Simulation summary

CuNbO3 [P21/c] by r2SCAN => bulk modulus 180 GPa
AmTiSi3O9 [P-6c2] by r2SCAN+U => size of the spin moment per americium atom with spin-orbit interaction included 6.01 μB, size of the spin moment per titanium atom with spin-orbit interaction included 0.29 μB, total spin moment M_spin with spin–orbit coupling (SOC) 6.86 μB per formula unit
MgFeAlO4 [P4_122] by r2SCAN+U => avg. Bader vol. (Mg) 4.4 Å^3, avg. Bader vol. (Fe) 9.3 Å^3, avg. Bader vol. (Al) 3.2 Å^3, avg. Bader vol. (O) 13.1 Å^3
MnNiRhAl [F-43m] by r2SCAN => average Bader charge of Mn 0.72 e, average Bader charge of Ni -0.73 e, average Bader charge of Rh -1.84 e, average Bader charge of Al 1.85 e